DFT results

Task: estimate the DFT (r2SCAN) result for YbCrSb3 in Pbcm.
Answer: occupied Sb 5s band center relative to the Fermi level -9.53 eV, 5p-projected electron count per Sb site in the occupied bands 3.4 and occupied Sb 5p band center relative to the Fermi level -3.05 eV

Q: What does r2SCAN+rVV10 give for BaInSe2 in P21/c?
A: The occupied Se 4p band center relative to the Fermi level is -2.97 eV.

Task: estimate the DFT (r2SCAN) result for monoclinic Ag5S6Te in C2/m.
Answer: occupied S 3p band center relative to the Fermi level -3.31 eV

Task: estimate the DFT (r2SCAN) result for tetragonal SSiTh in I4/mmm.
Answer: occupied S 3p band center relative to the Fermi level -4.11 eV

Task: estimate the r2SCAN+rVV10 result for Cm2TeI2 in R-3m.
Answer: occupied Te 5p band center relative to the Fermi level -4.62 eV, 5p-projected electron count per I site in the occupied bands 5.2 and occupied I 5p band center relative to the Fermi level -4.57 eV

Task: estimate the r2SCAN+rVV10 result for monoclinic Ge3La6Se2Te in C2/m.
Answer: occupied Ge 4p band center relative to the Fermi level -0.78 eV, 5s-projected electron count per Te site in the occupied bands 1.6, occupied Te 5s band center relative to the Fermi level -11.31 eV, 5p-projected electron count per Te site in the occupied bands 4.5, occupied Te 5p band center relative to the Fermi level -3.08 eV and 4p-projected electron count per Se site in the occupied bands 4.6

Q: What does r2SCAN+rVV10 give for tetragonal AlSnSe2 (aluminum tin selenide) in I4/mcm?
A: The occupied Se 4p band center relative to the Fermi level is -4.80 eV.

Q: What does r2SCAN+rVV10 give for monoclinic As2GeLa4S in P2/m?
A: The occupied S 3p band center relative to the Fermi level is -3.77 eV.

Task: estimate the DFT (r2SCAN) result for LaZnAs2 in P4/nmm.
Answer: occupied As 4s band center relative to the Fermi level -11.56 eV, 4p-projected electron count per As site in the occupied bands 3.8 and occupied As 4p band center relative to the Fermi level -3.71 eV

Task: estimate the r2SCAN+rVV10 result for monoclinic Sr2In2Bi2P (strontium indium bismuth phosphide) in C2/m.
Answer: occupied Bi 6p band center relative to the Fermi level -2.29 eV, 3p-projected electron count per P site in the occupied bands 4.4 and occupied P 3p band center relative to the Fermi level -2.45 eV

Task: estimate the r2SCAN+rVV10 result for CrTeSe4 in C2/m.
Answer: occupied Se 4p band center relative to the Fermi level -2.82 eV

Task: estimate the r2SCAN+rVV10 result for monoclinic BaPdZrSe3 (barium palladium zirconium selenide) in P2_1/m.
Answer: occupied Se 4p band center relative to the Fermi level -3.51 eV

Q: What does DFT (r2SCAN) give for GaCr2Ti2S8 in Imm2?
A: The occupied Ti 3d band center relative to the Fermi level is -3.12 eV, the 3p-projected electron count per S site in the occupied bands is 4.6 and the occupied S 3p band center relative to the Fermi level is -3.63 eV.

Task: estimate the r2SCAN+rVV10 result for tetragonal AgSn3Se4 (silver tin selenide) in I4/mmm.
Answer: occupied Se 4p band center relative to the Fermi level -3.27 eV

Task: estimate the r2SCAN+rVV10 result for tetragonal LaAgBi2 intermetallic in P4/nmm.
Answer: occupied Bi 6s band center relative to the Fermi level -10.76 eV, 6p-projected electron count per Bi site in the occupied bands 3.5 and occupied Bi 6p band center relative to the Fermi level -2.32 eV

Q: What does r2SCAN+rVV10 give for cubic AgPu2S4 (silver plutonium sulfide) in Fd-3m?
A: The occupied S 3p band center relative to the Fermi level is -2.91 eV.

Task: estimate the r2SCAN+rVV10 result for ZrVTe4 in P2/m.
Answer: occupied Te 5p band center relative to the Fermi level -2.56 eV

Q: What does r2SCAN+rVV10 give for orthorhombic KNp2Se6 (potassium neptunium selenide) in Immm?
A: The occupied Se 4p band center relative to the Fermi level is -2.91 eV.

Q: What does DFT (r2SCAN) give for monoclinic InTi5S8 (indium titanium sulfide) in C2/m?
A: The occupied S 3p band center relative to the Fermi level is -4.13 eV.

Task: estimate the r2SCAN+rVV10 result for BaPdNpTe3 in P21/m.
Answer: occupied Np 5f band center relative to the Fermi level -0.82 eV, 5s-projected electron count per Te site in the occupied bands 1.7, occupied Te 5s band center relative to the Fermi level -11.00 eV, 5p-projected electron count per Te site in the occupied bands 4.7 and occupied Te 5p band center relative to the Fermi level -2.66 eV

Task: estimate the r2SCAN+rVV10 result for Sr3BiTe4 in I4/mmm.
Answer: occupied Te 5p band center relative to the Fermi level -3.18 eV

Q: What does r2SCAN+rVV10 give for rhombohedral LaZrSb2 (lanthanum zirconium antimonide) in R-3m?
A: The occupied Sb 5s band center relative to the Fermi level is -9.61 eV, the 5p-projected electron count per Sb site in the occupied bands is 3.7 and the occupied Sb 5p band center relative to the Fermi level is -2.89 eV.

Task: estimate the r2SCAN+rVV10 result for monoclinic P2STe3Y6 in C2/m.
Answer: occupied Te 5p band center relative to the Fermi level -3.99 eV, 3p-projected electron count per S site in the occupied bands 4.6 and occupied S 3p band center relative to the Fermi level -5.47 eV

Task: estimate the DFT (r2SCAN) result for tetragonal CuFeAlSe4 (copper iron aluminum selenide) in P4_122.
Answer: occupied Se 4p band center relative to the Fermi level -3.43 eV